DFT results

* MoSrN3 (P1, no. 1), absolute temperature 600 K: DFT-r2SCAN median mean free path of heat-carrying phonons 13 nm, median heat-carrier speed 3.0 km/s, median heat-carrier lifetime 4.3 ps